First-principles data

[HSE06 (partly with r2SCAN force constants) + T-matrix and Boltzmann transport] cubic BAs (F-43m), F on As's site, neutral, F relaxed off the site, 1e20 defects/cm³ (remark: the same calculation in r2SCAN missed its lab check; from a small supercell, whose images affect the defect strongly): κL (300 K, defect mass perturbation only) = 253 W m⁻¹ K⁻¹, LTC at 300 K with the defect modelled solely by changes in interatomic force constants = 94.8 W m⁻¹ K⁻¹
[PBEsol (partly with r2SCAN force constants) + T-matrix and Boltzmann transport] wurtzite AlN, Cd-on-Al substitution, defect charge -1, conc. 1E20 cm-3, w/o free-carrier scattering, directional avg. (remark: the same calculation in r2SCAN missed its lab check on dopants that give free carriers; the defect's scattering is probably a little low; from a small supercell, whose images affect the defect strongly): LTC at 300 K with the defect modelled solely by changes in interatomic force constants = 192 W m⁻¹ K⁻¹
[r2SCAN + T-matrix and Boltzmann transport] c-Si, substitutional Sc impurity, q = -1, without phonon-carrier scattering (remark: this method missed its lab check on dopants that give free carriers; rough, as it's largely extrapolated to long waves; its structure depends on the supercell's size): lattice thermal conductivity κL (300 K, 1e21 defects/cm³) = 22.8 W m⁻¹ K⁻¹
[r2SCAN + T-matrix and Boltzmann transport] 4H-SiC, Co-on-Si substitution, 4H structure, defect on Si_h with net charge -2 and 3 unpaired electrons, carrier scattering not included, 1e20 defects per cm³, mean over crystal directions (remark: this method missed its lab check on dopants that give free carriers; the defect's scattering is probably a little low; leaves out scattering by the defect's spin or reorientation): LTC at 300 K with the defect modelled solely by changes in interatomic force constants = 298 W m⁻¹ K⁻¹